First-principles data

| crystal | space group | functional | remark | local spin moment on Rh [μB] |
|---|---|---|---|---|
| RhHo | Pm-3m, cubic | r2SCAN+rVV10 | 4f moments left out | 0.00 |